crystal, space group, theory, mixing energy relative to AcSBr and AcSeBr in the P4/nmm structure [meV atom⁻¹]
Ac2SeSBr2, P-4m2, PET-OMat-S (machine-learned potential), 11.50